Computed values

ZnHfS$_{2}$O [Cc] by vdW-DF3-opt2 (remark: doubtful: the cell and its end members may not have kept one structure) -> ZnHfO$_{3}$–ZnHfS$_{3}$ mixing energy (R3c endmembers as reference) -2.442 meV/atom